Calculated properties

formula  space group  method  remark  lowest plasmon energy for the most conductive or the average polarisation [eV]
Rh2Si  #62  r2SCAN+rVV10, for the best-conducting or the mean polarisation  above a zero of ε1 at 1.08 eV that is too damped to count  23.61